Simulation summary

Q: What does r2SCAN meta-GGA give for Sr2Cu3O5 (Immm) (under biaxial strain of -0.75% in the (001) plane)?
A: The volume is 12.3 Å³/atom.

Q: What does GGA-PBEsol give for In3GaTe3Se (Cm) (under uniaxial strain of -0.75% in the [010] direction)?
A: The volume is 26.9 Å³/atom.

Q: What does r²SCAN+rVV10 give for V4N (Pm-3m) (+1% biaxial strain in the (110) plane)?
A: The volume is 11.8 Å³/atom.

Q: What does GGA-PBEsol give for Ag8Al (C2/m) (remark: doubtful)?
A: The volume is 16.5 Å³/atom.

Q: What does SevenNet-0 (machine-learned potential) give for CrMo3 (Fm-3m) (at 5 GPa)?
A: The volume is 14.8 Å³/atom.

Task: estimate the r²SCAN+D3(BJ) result for C3ClN (P2_1/m) (at 3 GPa).
Answer: volume 14.4 Å³/atom

Task: estimate the PET-OMat-S (machine-learned potential) result for Fe3Co2Ni7 (C2) (under biaxial strain of +1% in the (001) plane).
Answer: volume 11.2 Å³/atom

Q: What does GGA-PBEsol give for Mg3Cu4Al (I4/mmm)?
A: The volume is 14.4 Å³/atom.

Task: estimate the GGA-PBEsol result for Rb3TaSeTe3 (Cmc2_1) (Cm chemical order, 40% hetero-pairs).
Answer: volume 39.9 Å³/atom

Task: estimate the HISS+SOC result for MgTaRh2 (P4/mmm).
Answer: volume 15.8 Å³/atom

Task: estimate the PET-OMat-S (machine-learned potential) result for PbSrTi2O6 (P4/mmm).
Answer: volume 12.4 Å³/atom

Q: What does HSE06 hybrid DFT give for CuNiSn (P-62m)?
A: The volume is 14.8 Å³/atom.

Q: What does PET-OMat-S (machine-learned potential) give for In2Ga2Al3As7 (R3m)?
A: The volume is 25.3 Å³/atom.

Q: What does GGA-PBEsol give for BaCa2GaO4F (I4/mcm) (under biaxial strain of -3% in the (001) plane)?
A: The volume is 12.9 Å³/atom.

Q: What does r2SCAN meta-GGA give for MgPdBN (P4/nmm)?
A: The volume is 12.0 Å³/atom.

Task: estimate the GGA-PBEsol result for ordered Ta1.5Nb0.5O5 (P1) (under uniaxial strain of -3% in the [100] direction).
Answer: volume 11.8 Å³/atom